Computed values

Calculations on the gas-phase reaction Hf(CH3O)3Cp + SiF(OH)(OSiH3)2 → Hf(OSiF(OSiH3)2)(CH3O)3 + CpH (second reactant: a molecular model of a silanol beside a fluoride; surface modeled: silica) with transition-state theory with Eckart tunneling on ωB97M-V//ωB97X-D3(BJ) (remark: not checked against measurements) yield a log10 of the reaction probability per collision (100 °C, high-pressure limit) of -12.1, a log10 of the reaction probability per collision (200 °C, high-pressure limit) of -11.6, a log10 of the reaction probability per collision (300 °C, high-pressure limit) of -11.1 and a log10 of the reaction probability per collision (400 °C, high-pressure limit) of -10.8.
Calculations on the gas-phase reaction Si(CH3)2(N(CH3)2)2 + Si(OH)(NH2)3 → Si(CH3)2(N(CH3)2)(OSi(NH2)3) + HN(CH3)2 (second reactant: a molecular model of a silanol on nitride; surface modeled: silicon nitride) with transition-state theory with Eckart tunneling on ωB97M-V//ωB97X-D3(BJ) (remark: not checked against measurements; part of the path wasn't followed, so the barrier may be higher) yield a log10 of the reaction probability per collision (100 °C, high-pressure limit) of -15.8, a log10 of the reaction probability per collision (200 °C, high-pressure limit) of -14.2, a log10 of the reaction probability per collision (300 °C, high-pressure limit) of -13.1 and a log10 of the reaction probability per collision (400 °C, high-pressure limit) of -12.3.
Calculations on the vapor-phase conversion of MoF₆ to Mo(N(CH₃)₂)F₅ by protonolysis with HN(CH₃)₂ (byproduct HF) with transition-state theory with Eckart tunneling on ωB97M-V//ωB97X-D3(BJ) (remark: this method missed its lab check on rates) yield a log10 of the reaction probability per collision (100 °C, high-pressure limit) of -12.5, a log10 of the reaction probability per collision (200 °C, high-pressure limit) of -10.9, a log10 of the reaction probability per collision (300 °C, high-pressure limit) of -9.9 and a log10 of the reaction probability per collision (400 °C, high-pressure limit) of -9.2.
Calculations on the reaction O-H* + Hf(OiPr)4 → O-Hf(OiPr)3* + iPrOH (Hf(OiPr)4 = tetraisopropoxohafnium) on amorphous WO₃ with an OH density of 4.1 nm⁻², as a model of native W oxide (at a gas pressure of 10 Pa, in a 1.46 nm² simulation cell) with transition-state theory on HSE06-D3(BJ)//r2SCAN+rVV10 (remark: r2SCAN+rVV10 missed its lab check on sticking probabilities; an upper limit; no saddle was found; one patch of a glass that a learned potential made) yield a log10 of the reaction probability per collision (250 °C) of 0.0.
Calculations on gas-phase ligand exchange between MoF₆ and SiCl₄ to form MoClF₅ and SiCl₃F with transition-state theory with Eckart tunneling on ωB97M-V//ωB97X-D3(BJ) (remark: not checked against measurements) yield a log10 of the reaction probability per collision (100 °C, high-pressure limit) of -21.9, a log10 of the reaction probability per collision (200 °C, high-pressure limit) of -18.4, a log10 of the reaction probability per collision (300 °C, high-pressure limit) of -16.1 and a log10 of the reaction probability per collision (400 °C, high-pressure limit) of -14.4.
Calculations on the gas-phase silylation TiCpCl3 + SiH4 → Ti(SiH3)CpCl2 + HCl with transition-state theory with Eckart tunneling on ωB97M-V//ωB97X-D3(BJ) (remark: not checked against measurements) yield a log10 of the reaction probability per collision (100 °C, high-pressure limit) of -31.2, a log10 of the reaction probability per collision (200 °C, high-pressure limit) of -25.6, a log10 of the reaction probability per collision (300 °C, high-pressure limit) of -21.9 and a log10 of the reaction probability per collision (400 °C, high-pressure limit) of -19.3.
Calculations on the protolytic elimination of H₂ from SiH₂Cl₂ + H₂O₂ to form SiHCl₂OOH in the gas phase with transition-state theory with Eckart tunneling on ωB97M-V//ωB97X-D3(BJ) (remark: this method missed its lab check on rates) yield a log10 of the reaction probability per collision (100 °C, high-pressure limit) of -22.9, a log10 of the reaction probability per collision (200 °C, high-pressure limit) of -19.3, a log10 of the reaction probability per collision (300 °C, high-pressure limit) of -16.9 and a log10 of the reaction probability per collision (400 °C, high-pressure limit) of -15.1.
With transition-state theory on r2SCAN+rVV10, we obtain for the reaction MoOCl4 → MoOCl3* + Cl* on pristine W(110) (at a gas pressure of 10 Pa, in a 1.13 nm² simulation cell) (remark: this method missed its lab check on sticking probabilities; an upper limit; no saddle was found) a log10 of the reaction probability per collision (250 °C) of 0.0.
Calculations on the gas-phase protolysis NbF5 + CH3OH → Nb(CH3O)F4 + HF with transition-state theory with Eckart tunneling on ωB97M-V//ωB97X-D3(BJ) (remark: this method missed its lab check on rates) yield a log10 of the reaction probability per collision (100 °C, high-pressure limit) of -4.6, a log10 of the reaction probability per collision (200 °C, high-pressure limit) of -4.6, a log10 of the reaction probability per collision (300 °C, high-pressure limit) of -4.6 and a log10 of the reaction probability per collision (400 °C, high-pressure limit) of -4.6.
Calculations on the reaction [C2H3O2]* + Mo(NtBu)2(NMe2)2 → NMe2* + [C2H3O2]Mo(NtBu)2(NMe2)* (Mo(NtBu)2(NMe2)2 = bis(tert-butylimido)bis(dimethylamido)molybdenum) at a full inhibitor layer of acetic acid (bound by AcOH → C2H3O2* + ½ H2; 5.6 per nm²) on pristine (100) surface of TiN (at a gas pressure of 10 Pa, in a 1.78 nm² simulation cell) with transition-state theory on rev-vdW-DF2//r2SCAN+rVV10 (remark: not checked against measurements; from a constrained structure, not a true saddle; with estimated vibrations) yield a log10 of the reaction probability per collision (250 °C) of -47.5.
With transition-state theory with Eckart tunneling on ωB97M-V//ωB97X-D3(BJ), we obtain for the bimolecular oxidative-addition reaction between PtCl₂(CO)(g) and N₂H₄(g) producing Pt(NH₂)₂Cl₂(CO)(g) (remark: this method missed its lab check on rates; spin-contaminated; may be far slower at low pressure; the pair may be trapped as a complex) a log10 of the reaction probability per collision (100 °C, high-pressure limit) of -13.7, a log10 of the reaction probability per collision (200 °C, high-pressure limit) of -12.0, a log10 of the reaction probability per collision (300 °C, high-pressure limit) of -10.8 and a log10 of the reaction probability per collision (400 °C, high-pressure limit) of -9.9.
Calculations on the gas-phase abstraction Si(CH3)3(N(CH3)2) + H → Si(CH3)3(N(CH2)(CH3)) + H2 with transition-state theory with Eckart tunneling on ωB97M-V//ωB97X-D3(BJ) yield a log10 of the reaction probability per collision (100 °C, high-pressure limit) of -3.7, a log10 of the reaction probability per collision (200 °C, high-pressure limit) of -3.4, a log10 of the reaction probability per collision (300 °C, high-pressure limit) of -3.2 and a log10 of the reaction probability per collision (400 °C, high-pressure limit) of -3.0.